Computed values

At the r2SCAN level, orthorhombic ZrReSi [Pnma] shows a calculated band gap of 0.0 eV.